single adatom of Ru on Mo(110) with one quarter of its top-layer sites taken by Cr; GGA-PBEsol (remark: the added element's arrangement is assumed); d$_{TS}$(ad–Mo), shortest, lowest-barrier hop: 2.29 Å; height h at the TS of the most favorable hop, above the top atom of the clean surface: 1.79 Å; Bader charge at the transition state for the most favourable hop: -0.50 e; magnitude of the adatom's Hirshfeld spin moment at the transition state of the lowest-barrier hop: 0.07 μ_B